DFT results

Formula  Symmetry  Case  Theory  γ_surf [J/m^2]
Mg3Sb2  I41/acd  (110) surface  r2SCAN  0.50
Cu₄ZrTi₂O₈  P2/m  (121̄) face  r2SCAN  0.67
Cs₂HgP  R3̄m  (101̄1) face  r²SCAN+rVV10  0.23
pyrochlore Ca₂Ru₂O₇  -  (211) face  r2SCAN  1.49
GaGe14As  F-43m  (100) surface  r2SCAN  0.98
LiGaSn₂P₄  I4̄  (100) face  r2SCAN  0.83
galena (PbS)  Fm-3m  (100) surface  r²SCAN+rVV10  0.39
Co₂BeGe  P6̄m2  (101̄0) face  r2SCAN  1.02
BeCdSn₂As₄  I4̄2m  (102) face  r²SCAN+rVV10  0.80
Ti₈AlC₄  I4/m  (130) face  r2SCAN  2.28
Mn₄Ir₃Al  P4/mmm  (104) face  r2SCAN  2.13
Fe3RhSi4  R3  (11-20) surface  r2SCAN  1.97